First-principles data

With DFT-PBEsol, we obtain for substitutional V on the Rh site at the 1/2⟨110⟩ edge dislocation in Rh [Fm-3m, #225] (Burgers vector 1/2⟨110⟩, line along ⟨112⟩, glide plane (111), one defect per 9.3 Å of line) a distance from V to its nearest atom (in the bulk) of 2.64 Å and a Löwdin charge of V (in the bulk) of 0.40 e.